Calculated properties

compound & symmetry & theory & result \\
\hline
RbAgCaCl4 & P21/m & r²SCAN+rVV10 & Ca-site V$_{zz}$ -2.57 ×10²¹ V/m²; quadrupole asymmetry parameter for calcium 0.60; unsigned quadrupole coupling constant (QCC) of Ca 2.53 MHz; highest ν$_{NQR}$(Ca) 0.523 MHz \\
antiperovskite Ho$_3$InN & - & r2SCAN & In-site V$_{zz}$ 0.00 ×10²¹ V/m²; N-site V$_{zz}$ 0.00 ×10²¹ V/m² \\
LaY$_2$Sn & P4/mmm & r2SCAN & La-site V$_{zz}$ 7.73 ×10²¹ V/m²; quadrupole asymmetry parameter for lanthanum 0.00; unsigned quadrupole coupling constant (QCC) of La 38.5 MHz; highest ν$_{NQR}$(La) 8.26 MHz; Y-site V$_{zz}$ 1.99 ×10²¹ V/m²; quadrupole asymmetry parameter for yttrium 0.80 \\
NiP (nickel monophosphide) & Pbca & r2SCAN & Ni-site V$_{zz}$ 3.76 ×10²¹ V/m²; quadrupole asymmetry parameter for nickel 0.68; unsigned quadrupole coupling constant (QCC) of Ni 14.7 MHz; highest ν$_{NQR}$(Ni) 7.91 MHz; P-site V$_{zz}$ 5.75 ×10²¹ V/m²; quadrupole asymmetry parameter for phosphorus 0.50 \\